bare Cu(100) slab, C atom (bonded to H and 2 C, and to Cu of the surface; one of 3 alike) of intact adsorbed pyridine, coverage 0.99 × 10¹⁴ cm⁻² by RPBE ΔSCF on r2SCAN+rVV10 geometries (remark: not checked against measurements) → core-level C 1s binding-energy shift (relative to C bonded to H and 2 C in gaseous pyridine, a mean over 3 such atoms, after adding the adsorbate-free surface's work function) -2.06 eV
clean m-ZrO2(-111), C atom (in C12H29N3Ta; bonded to 3 H and C; C-C 1.52 Å; one of 6 alike) of reacted Ta(NtBu)(NEt2)3 (split into C12H29N3Ta (on O and Zr) and C4H10N (on Zr)), coverage 0.56 × 10¹⁴ cm⁻² by r2SCAN ΔSCF on r2SCAN+rVV10 geometries (remark: not checked against measurements; other products may be lower) → core-level C 1s binding-energy shift (relative to C bonded to 3 H and C in gaseous Ta(NtBu)(NEt2)3, a mean over 9 such atoms) 0.47 eV, initial-state part of the C 1s shift (relative to C bonded to 3 H and C in gaseous Ta(NtBu)(NEt2)3, a mean over 9 such atoms) 1.29 eV, final-state (screening) part of the C 1s shift (relative to C bonded to 3 H and C in gaseous Ta(NtBu)(NEt2)3, a mean over 9 such atoms) -0.82 eV
clean m-HfO2(-111), C atom (in C4H10Ga; bonded to 3 H and C; 2.3 Å above the adsorbate-free surface's top heavy atom) of the adsorbed product of the step GaEt3 → GaEt2* + Et*, coverage 0.76 × 10¹⁴ cm⁻² by HSE06 ΔSCF on r2SCAN+rVV10 geometries (remark: not checked against measurements; the product may have lower forms) → C 1s XPS chemical shift vs. C bonded to 3 H and one C in gaseous TEGa -0.31 eV
hydroxylated α-cristobalite SiO2(101) (single silanols, 4.9 OH/nm²), C atom (in C8H21HfN2O2; bonded to 3 H and N; one of 2 alike) of the adsorbed product of the step O-Hf(NEtMe)3* + glycol → O-Hf(NEtMe)2(OCH2CH2OH)* + HNEtMe (earlier: Hf(NEtMe)4 binds at O-H and loses NEtMe as HNEtMe), coverage 0.61 × 10¹⁴ cm⁻² by HSE06 ΔSCF on r2SCAN+rVV10 geometries (remark: not checked against measurements; the product may have lower forms) → carbon 1s core-electron binding-energy shift relative to C bonded to 3 H and N in gaseous Hf(NEtMe)4, averaged over 4 such atoms 0.11 eV